First-principles data

At the PBE0-D3(BJ)//ωB97X-D3(BJ) level, the gas-phase dissociative ionization e⁻ + HMe-amd → CH3NHC(CH3)NCH2 + H⁺ + 2 e⁻ (parent molecule: N,N'-dimethylacetamidine) shows a 0 K thermochemical limit for the reaction of 17.11 eV.
According to r²SCAN-D4//ωB97X-D3(BJ), the reaction MoI₃(g) + e⁻ → MoI₂(g) + I⁻(g) (remark: not checked against measurements) has a 0 K thermochemical limit for the reaction of -0.34 eV.
According to B2GP-PLYP-D3(BJ)//ωB97X-D3(BJ), the electron-induced heterolytic cleavage PbOCl₂ → PbOCl⁺ + Cl⁻ with isomerization of the cation in the gas phase (remark: not checked against measurements) has a 0 K thermochemical limit for the reaction of 6.48 eV.
According to B2GP-PLYP-D3(BJ)//ωB97X-D3(BJ), the reaction ReOCl₃(g) + e⁻ → ReCl₃(g) + O⁻(g) (remark: not checked against measurements) has a 0 K thermochemical limit for the reaction of 5.22 eV.
At the ωB97M-V//ωB97X-D3(BJ) level, the gas-phase ion-pair formation e⁻ + TaCpCl4 → TaCpCl3⁺ + Cl⁻ + e⁻ (remark: not checked against measurements) shows a 0 K thermochemical limit for the reaction of 6.11 eV.
According to r²SCAN-D4//ωB97X-D3(BJ), the Co⁻ + F channel of DEA to gaseous CoF (remark: not checked against measurements; a ground state's spin is unsure) has a 0 K thermochemical limit for the reaction of 3.78 eV.
At the PBE0-D3(BJ)//ωB97X-D3(BJ) level, the gas-phase dissociative ionization e⁻ + AlF3(thf) → AlF2(thf)⁺ + F + 2 e⁻ (thf: tetrahydrofuran) (remark: not checked against measurements) shows a 0 K thermochemical limit for the reaction of 12.74 eV.
According to ωB97M-V//ωB97X-D3(BJ), the gas-phase dissociative electron attachment e⁻ + Ti(NH2)2(NMe2)2 → Ti(NH2)(NMe2)2⁻ + NH2 (remark: not checked against measurements; a ground state's spin is unsure) has a 0 K thermochemical limit for the reaction of 3.69 eV.
At the r²SCAN-D4//ωB97X-D3(BJ) level, the gas-phase electron–TeOF₂ collision process yielding the TeF₂⁺ fragment ion, a neutral O atom and 2 free electrons (remark: not checked against measurements) shows a 0 K thermochemical limit for the reaction of 13.67 eV.
According to r²SCAN-D4//ωB97X-D3(BJ), the CH₂I⁺ + CH₃⁻ channel in the electron-impact ion-pair dissociation of gas-phase C₂H₅I (parent molecule: iodoethane) (remark: not checked against measurements) has a 0 K thermochemical limit for the reaction of 12.10 eV.
At the r²SCAN-D4//ωB97X-D3(BJ) level, the gas-phase dissociative ionization e⁻ + Ir(hfac)(cod) → Ir(hfac) + cod⁺ + 2 e⁻ (cod: 1,5-cyclooctadiene, hfac: hexafluoroacetylacetonato) (remark: not checked against measurements) shows a 0 K thermochemical limit for the reaction of 13.53 eV.
According to PBE0-D3(BJ)//ωB97X-D3(BJ), the dissociative attachment process e + AlClBr₂ → Cl + AlBr₂⁻ in the gas phase (remark: not checked against measurements) has a 0 K thermochemical limit for the reaction of 2.37 eV.
According to ωB97M-V//ωB97X-D3(BJ), the reaction TaOBr₂(g) + e⁻ → TaBr₂(g) + O⁻(g) (remark: not checked against measurements; a ground state's spin is unsure) has a 0 K thermochemical limit for the reaction of 6.59 eV.
At the B2GP-PLYP-D3(BJ)//ωB97X-D3(BJ) level, the gas-phase dissociative ionization e⁻ + TaO(OMe)2 → Ta(OMe)2 + O⁺ + 2 e⁻ (remark: not checked against measurements; a ground state's spin is unsure) shows a 0 K thermochemical limit for the reaction of 21.44 eV.
At the ωB97M-V//ωB97X-D3(BJ) level, the process CHBr₂(g) + e⁻ → CHBr(g) + Br⁺(g) + 2e⁻ (remark: not checked against measurements; a ground state's spin is unsure) shows a 0 K thermochemical limit for the reaction of 14.61 eV.
At the ωB97M-V//ωB97X-D3(BJ) level, the gas-phase dissociative ionization e⁻ + SiMe(NMe2)2 → SiMe(NMe2) + NMe2⁺ + 2 e⁻ (remark: not checked against measurements; a ground state's spin is unsure; the ion is taken intact, though it has a lower isomer) shows a 0 K thermochemical limit for the reaction of 10.92 eV.
According to r²SCAN-D4//ωB97X-D3(BJ), the process HfCl₂(NH₂)(g) + e⁻ → HfCl(NH₂)(g) + Cl⁺(g) + 2e⁻ (remark: not checked against measurements; the spin-orbit correction may lower a closed shell slightly too much) has a 0 K thermochemical limit for the reaction of 18.53 eV.
At the B2GP-PLYP-D3(BJ)//ωB97X-D3(BJ) level, the gas-phase ion-pair formation e⁻ + Ir(MeCp)(CO) → Ir(CO)⁺ + MeCp⁻ + e⁻ (remark: not checked against measurements; a ground state's spin is unsure) shows a 0 K thermochemical limit for the reaction of 10.38 eV.
According to PBE0-D3(BJ)//ωB97X-D3(BJ), dissociative electron ionisation of isolated As(NCO)₃ (products: As(NCO)₂, NCO⁺, 2 e⁻) (remark: not checked against measurements) has a 0 K thermochemical limit for the reaction of 14.96 eV.
At the ωB97M-V//ωB97X-D3(BJ) level, the gas-phase ion-pair formation e⁻ + BMeCl → BCl⁻ + CH3⁺ + e⁻ (remark: not checked against measurements) shows a 0 K thermochemical limit for the reaction of 12.57 eV.
According to PBE0-D3(BJ)//ωB97X-D3(BJ), the gas-phase dissociative electron attachment e⁻ + Et2S2 → CH3CH2SSCH2 + CH3⁻ (parent molecule: diethyl disulfide) (remark: not checked against measurements) has a 0 K thermochemical limit for the reaction of 3.55 eV.
At the PBE0-D3(BJ)//ωB97X-D3(BJ) level, the reaction GaClI(g) + e⁻ → GaCl(g) + I⁻(g) (remark: not checked against measurements) shows a 0 K thermochemical limit for the reaction of -1.93 eV.
According to ωB97M-V//ωB97X-D3(BJ), e + Sc(NH₂) → Sc+ + NH₂- + e (ion-pair production, gas phase) (remark: not checked against measurements) has a 0 K thermochemical limit for the reaction of 9.38 eV.
According to CCSD(T)//ωB97X-D3(BJ), the gas-phase dissociative electron attachment e⁻ + SiMe(SH) → Si(SH) + CH3⁻ (remark: not checked against measurements) has a 0 K thermochemical limit for the reaction of 3.00 eV.